DFT results

DFT (PBEsol) predicts that the band of the rock of CH3 bonded to In (the lower in wavenumber of 2 such; 2 modes per cell) at the reacting site after the step O-H* + InMe3 → O-InMe2* + CH4 on hydroxylated monoclinic HfO2(-111), with 2.3 terminal OH and 2.3 bridging OH per nm² (1.3 nm² cell) (remark: not checked against measurements; another conformer than in r2SCAN+rVV10; noisy force constants; the product may have lower forms; rough, from few k-points) has a sum of the two in-plane components of the infrared intensity per cell of 120 km/mol.